Simulation summary

formula  space group  system  method  remark  E_f [eV]
AlPt4Sc2Si3  P-4m2  neutral Sc_{i} center, 40-atom cell, from the pure elements  r²SCAN+SOC  -  2.56
K3OBr  P4/mbm  neutral Va_{K} center (10-fold site), 30-atom cell, from the pure elements  optPBE-vdW  doubtful: it includes the strain energy of another functional's geometry  1.79
La5Ca3Se8  R-3m  neutral Va_{La} center (site 3 of 3), 32-atom cell, from the pure elements  r2SCAN meta-GGA  -  1.67
Cr2Y2CSi2  C2/m  neutral Va_{Si} center, 28-atom cell, from the pure elements  PET-OMat-S (machine-learned potential)  -  2.84
SnAuCu  F-43m  neutral Sn_{Au} center, 24-atom cell, from the pure elements  DFT (PBEsol)  doubtful  -0.01
RhAl6Ge2  P31m  neutral Al vacancy (11-fold site), 54-atom cell, from the pure elements  OFR2  doubtful: it includes the strain energy of another functional's geometry  0.41
Mo3NbS3Se5  Cm  neutral Va_{Mo} center (next to 2 S and 4 Se), 24-atom cell, from the pure elements  r2SCAN meta-GGA  doubtful: it includes the strain energy of another functional's geometry  5.35
Cd7HgS7Se  R3m  neutral S interstitial, 48-atom cell, from the pure elements  DFT (PBEsol)  -  1.31
Pt2LuSi2  P4/nmm  neutral Va_{Pt} center (5-fold site), 30-atom cell, from the pure elements  DFT (PBEsol)  -  2.86
TiHf2Mg3N6  C2/m  neutral Mg_{Hf} center, 36-atom cell, from the pure elements  DFT (PBEsol)  -  4.82
Ti2CF2  -  neutral Va_{C} center in a sheet, 45-atom cell, from the pure elements  DFT-LDA  doubtful: it includes the strain energy of another functional's geometry  3.21
ordered In0.25Ga0.75Te0.5Se0.5  P3m1  neutral Ga_{Te} center (site 1 of 4), 48-atom cell, from the pure elements  r²SCAN+D4  -  2.42
Al8Rh2Ti  Immm  neutral Va_{Al} center (next to 8 Al, 2 Rh and 2 Ti), 33-atom cell, from the pure elements  r2SCAN meta-GGA  -  1.80
Mo5Hf5Ge6  P321  neutral Va_{Hf} center (15-fold site), 32-atom cell, from the pure elements  optB88-vdW  doubtful: it includes the strain energy of another functional's geometry  2.19
Ag2Pd9Sc  P4/mmm  neutral Va_{Ag} center, 24-atom cell, from the pure elements  optB86b-vdW  doubtful: it includes the strain energy of another functional's geometry  1.62
Ga2Mn2Ge  P-3m1  neutral Ge_{i} center, 30-atom cell, from the pure elements  DFT (PBEsol)  -  1.25
AuPd4Ba2Ge3  P-4m2  neutral Va_{Ge} center (4-fold site), 30-atom cell, from the pure elements  PET-OMAD-S (machine-learned potential)  -  0.85
SnGa3Rh4Sr2  P-4m2  neutral Sn_{Ga} center (5-fold site), 30-atom cell, from the pure elements  r2SCAN meta-GGA  -  0.13
Sn3HfS5Se3  Pm  neutral Va_{Se} center (next to 1 Hf and 2 Sn), 36-atom cell, from the pure elements  optB88-vdW  doubtful: it includes the strain energy of another functional's geometry  1.45
TaWMo2N4  P-3m1  neutral Ta vacancy, 32-atom cell, from the pure elements  HSE06 hybrid DFT  doubtful: it includes the strain energy of another functional's geometry  1.01
ordered In0.25Ga0.75P0.5Sb0.5  P-4m2  neutral In_{Ga} center (next to 4 Sb), 32-atom cell, from the pure elements  r2SCAN meta-GGA  -  0.33
BiAuSr  F-43m  neutral Bi_{Au} center, 24-atom cell, from the pure elements  DFT (PBEsol)  -  2.02
ordered BaPt3Sn0.5Ge0.5  C2/m  neutral Pt_{i} center, 30-atom cell, from the pure elements  r2SCAN meta-GGA  -  0.72
Al2MnFe  P4/mmm  neutral Al_{Mn} center, 32-atom cell, from the pure elements  PET-OMat-S (machine-learned potential)  -  0.69
Mg2Pb3S4Se  C2/m  neutral Mg vacancy, 30-atom cell, from the pure elements  HSE06 hybrid DFT  doubtful: it includes the strain energy of another functional's geometry  4.22
OsScGe  P-62m  neutral H_{i} center, 27-atom cell, from the pure elements  r²SCAN+SOC  doubtful: it includes the strain energy of another functional's geometry  0.31
In3Al2N5  R-3m  neutral N vacancy (site 1 of 3), 70-atom cell, from the pure elements  r2SCAN meta-GGA  -  3.13
TaNiGe  P-62m  neutral Ni vacancy, 27-atom cell, from the pure elements  DFT (PBEsol)  -  1.38
Rh3V  P63/mmc  neutral Rh_{V} center, 24-atom cell, V-rich  DFT (PBEsol)  -  2.26
ordered Hf0.5Ti0.5S0.25Se1.75  P3m1  neutral Ti_{Hf} center (next to 3 S and 3 Se), 36-atom cell, from the pure elements  r²SCAN+rVV10  doubtful: it includes the strain energy of another functional's geometry  0.87
Al8Fe4Ca  C2/m  neutral Va_{Al} center (14-fold site), 26-atom cell, from the pure elements  HSE06 hybrid DFT  doubtful: it includes the strain energy of another functional's geometry  2.01
VPt4Pd2  C2/m  neutral Pd-on-Pt antisite (next to 4 Pd, 6 Pt and 2 V), 28-atom cell, from the pure elements  MACE-MPA-0 (machine-learned potential)  -  0.09